Computed values

| compound | space group | system | theory | result |
|---|---|---|---|---|
| hafnium diboride | P6/mmm | interstitial chromium diffusion | RPBE on r²SCAN geometries | m_Cr, lowest-energy state 1.34 Bohr magnetons |
| V2N | P-31m | Cr on V's site | PBEsol on r²SCAN geometries | atomic magnetic moment of chromium 0 Bohr magnetons |
| zirconium disilicide | Cmcm | chromium on the zirconium site | optB86b-vdW on r²SCAN geometries | atomic magnetic moment of chromium 2.19 Bohr magnetons |
| TaSi2 | P6222 | Cr on Si's site | RPBE on r²SCAN geometries | atomic magnetic moment of chromium 2.48 Bohr magnetons |